Computed values

| formula | system | method | remark | ΔETS vs. neutral site + HF(g) [eV] |
|---|---|---|---|---|
| an O vacancy near the interface of SiO2 on Si0.5Ge0.5(001) strained to Si | 2.0 Å into the amorphous SiO2 from interface 1, total charge 0, reaction: Si-Si + HF → Si-F + H-Si | RPBE | one path at one site in one model; an end point may not be fully relaxed; more than one step, with one saddle converged; not checked against measurements | 1.52 |